DFT results

Compound & Symmetry & Theory & Result \\
\hline
Br3 Se1 & Cm, No. 8 & PBEsol+D3 & direction-averaged hole mass mh (harmonic mean) 2.591 m_e \\
W5Al & C2/m & r²SCAN & ρ 16.67 g/cm³; average nearest-neighbor distance ⟨dNN⟩ 2.701 Å; cell length a 9.902 Å; b-axis length 3.159 Å; lattice parameter c 6.367 Å; β (conventional cell) 108.9 degrees \\
LiH3N3C3Se3Cl & R3m & PBEsol0 & theoretical band gap 2.65 eV \\
Fe4 Ni1 Pd3 & I4/mmm, No. 139 & r²SCAN & DOS near EF (about ±0.2 eV) 0.574 states/eV per atom; DOS spin polarization near EF -55.46 %; largest atomic spin magnetic moment 3.088 Bohr magnetons \\